Compound; Space group; System; Theory; Density of states within about 0.4 eV of the Fermi energy [states/eV per atom]
SrAl; #63; Cd_Al defect (4-fold site), 1/16 substitution; r²SCAN; 0.672
Sr2IrN2; I4/mmm; neutral Ir vacancy, 25-atom cell; vdW-DF2; 0.478
Zr2Cu2Si2AsP; P4mm; neutral Cu interstitial, 32-atom cell; r²SCAN-L; 0.232
W2Mo2Ir3Pt; #25; Vac_Mo^{0} defect, 32-atom host supercell; GGA-PBEsol; 0.697